{"formula": "HfNaS2", "sg": "R-3m, rhombohedral", "xc": "r2SCANh", "formation energy [eV/atom]": -1.69}
{"formula": "Mo2WO7", "sg": "P-1, triclinic", "xc": "r2SCAN+rVV10", "remark": "the magnetic order is undecided", "largest atomic moment [μB]": 0.16, "magnetisation [T]": 0.00, "size of the spin polarisation at Fermi level [%]": 0.00, "lead of parallel spins over the best other order [meV per magnetic atom]": -1}
{"formula": "Al4Fe3Ge", "sg": "P4/nmm, tetragonal", "xc": "r2SCAN", "density [g/cm³]": 5.76, "energy above competing phases [meV/atom]": 72, "cohesive energy [eV/atom]": 4.18, "states at Fermi level [per eV per atom]": 0.07}
{"formula": "Tl2Sb4Te", "sg": "R-3m", "xc": "r2SCAN+rVV10", "density [g/cm³]": 7.55, "cohesive energy [eV/atom]": 2.74, "states at Fermi level [per eV per atom]": 0.082}
{"formula": "RaBaCuInS4", "sg": "P21/c", "case": "no spin", "xc": "r2SCAN", "formation energy [eV/atom]": -1.49}
{"formula": "Al4CaAs4S", "sg": "P3m1, trigonal", "xc": "r2SCAN", "calculated band gap [eV]": 0.00}
{"formula": "AlGe2N3", "sg": "Pca21, orthorhombic", "xc": "r2SCAN", "density [g/cm³]": 4.69, "energy above competing phases [meV/atom]": 78, "cohesive energy [eV/atom]": 4.85}
{"formula": "Cu2PdLa", "sg": "Pmma, orthorhombic", "xc": "r2SCAN+rVV10", "volume [Å³/atom]": 17.8}
{"formula": "Au5Ti2As2", "sg": "C2/m, monoclinic", "xc": "r2SCAN+rVV10", "magnetic moment [μB/atom]": 0.00}
{"formula": "MoSr2O5", "sg": "P212121, orthorhombic", "xc": "r2SCAN", "density [g/cm³]": 4.82, "energy above competing phases [meV/atom]": -8, "cohesive energy [eV/atom]": 5.77}
{"formula": "NaRh2NbO6", "sg": "P212121", "xc": "r2SCAN", "formation energy [eV/atom]": -1.76}
{"formula": "IrGdO3", "sg": "R-3, rhombohedral", "xc": "r2SCAN", "formation energy [eV/atom]": -2.04}